compound & symmetry & system & method & remark & ionization potential (IP) [eV] \\
\hline
Sr$_{2}$FeTaO$_{6}$ & P2$_{1}$/c, No. 14 & (010) surface plane, 8.4 Å thin film & PBEsol & not the ground state & 4.96 \\
Ba$_{2}$Si$_{3}$O$_{8}$ & P2$_{1}$/c, No. 14 & (001) surface plane, 13.9 Å thin film & r2SCAN+D4 & - & 3.65 \\
ordered Hg$_{0.5}$Zn$_{0.5}$S & Cm, No. 8 & (010) surface plane, 3.9 Å thin film & PBEsol & - & 5.77 \\
Rb2CdSnCl6 & R-3 & (10-10) surface, 6.6 Å film & r²SCAN & - & 5.83 \\
GaAlNP & P3m1, No. 156 & (11-20) surface plane, 7.0 Å thin film & PBEsol & - & 5.35 \\
Cu$_{2}$ZnSiSSe$_{3}$ & Cm, No. 8 & (010) surface plane, 7.7 Å thin film & LDA & - & 5.42 \\
Sr$_{2}$Zr$_{3}$O$_{8}$ & C2/m, No. 12 & (110) surface plane, 16.9 Å thin film & HSE06 & - & 6.56 \\
PbGe$_{2}$Br$_{6}$ & C2/m, No. 12 & freestanding sheet, 2-layer slab & HISS & - & 7.49 \\